First-principles data

Task: estimate the mBJ result for AlGaIn2P3Sb (Cm) (biaxial ε∥ = -1%, (001) plane).
Answer: theoretical min. direct gap 0.953 eV

Q: What does HISS give for SnHgSe (P3m1)?
A: The theoretical min. direct gap is 1.050 eV, the polycrystalline shear modulus in the Voigt-Reuss-Hill approximation is 7.49 GPa, the Hill-averaged Young's modulus is 20.18 GPa, the elastic constant C11 is 51.65 GPa, the elastic constant C12 is 25.89 GPa and the elastic constant C13 is 15.36 GPa.

Task: estimate the DFT (LDA) result for CdAg2SiSe4 (I-42m).
Answer: theoretical min. direct gap 0.264 eV

Task: estimate the hybrid DFT (HSE06) result for ZnCd2STe2 (Cm).
Answer: theoretical min. direct gap 1.587 eV